Crystal	System	Functional	Remark	Result
interstitial H near the Al2O3–InAs(001) interface (In-terminated InAs)	2.0 Å into the InAs from interface 2, the lower cation-terminated (001) face of InAs against Al2O3, bonded to 1 As at charge +1, bonded to 1 In at charge -1	HSE06	one site in one model; one charge is only metastable; this method missed its lab check	energy of the 0/-1 transition level relative to the valence-band edge of InAs 0.46 eV; energy from the 0/-1 defect transition level up to the InAs CBM -0.21 eV; E(0/-1) − EV, with EV of amorphous Al2O3 2.28 eV; EC − Et (0/-1, a-Al2O3) 3.16 eV
arsenic vacancy near the interface between HfO2 and In-terminated InAs(001)	distance into InAs from interface 1 of 1.9 Å, interface 1 being the upper (001) face of InAs with cation termination, against HfO2, neighbours 4 In	TASK	one site in one model; a metastable level in HSE06; includes a wider rearrangement of the stack; not converged with the cell's size; the same calculation in HSE06 missed its lab check	energy of the 0/-1 transition level relative to the valence-band edge of InAs 0.48 eV